Simulation summary

CdMgSSe (#156), -1% (0001) biaxial strain / PBEsol / ΔE vs. the undeformed cell 1.537 meV atom⁻¹ / half-trace of the in-plane stress tensor (compression negative) -0.879 GPa
hexagonal WSi2 (P6222), -0.8% uniaxial strain along [11-20] / SCAN / ΔE vs. the undeformed cell 1.139 meV atom⁻¹ / tension-positive uniaxial stress -3.347 GPa
MgCd2HgSe4 (I-42m), +2.4% biaxial strain in the (001) plane / PET-MAD-S 1.6 (machine-learned potential) / ΔE vs. the undeformed cell 4.178 meV atom⁻¹ / half-trace of the in-plane stress tensor (compression negative) 0.964 GPa
chalcopyrite CuBSe2 (I-42d), -3% biaxial strain in the (100) plane / LDA / ΔE vs. the undeformed cell 14.80 meV atom⁻¹ / half-trace of the in-plane stress tensor (compression negative) -4.939 GPa
LiO (P-6m2), +1.5% shear strain between [0001] and [11-20] / PBEsol / ΔE vs. the undeformed cell 0.064 meV atom⁻¹ / shear stress component 0.162 GPa
Ge2Si (P-3m1), +0.75% biaxial strain in the (0001) plane / PET-MAD-S 1.6 (machine-learned potential) / ΔE vs. the undeformed cell 1.238 meV atom⁻¹ / half-trace of the in-plane stress tensor (compression negative) 1.192 GPa
NbZrSb (#139), +2% equibiaxial strain in (100), other strain components zero / PET-MAD-S 1.6 (machine-learned potential) / ΔE vs. the undeformed cell 13.16 meV atom⁻¹ / half-trace of the in-plane stress tensor (compression negative) 4.840 GPa
Zn3S2Te (#119), +2.4% (001) biaxial strain / LDA / ΔE vs. the undeformed cell 6.403 meV atom⁻¹ / half-trace of the in-plane stress tensor (compression negative) 2.036 GPa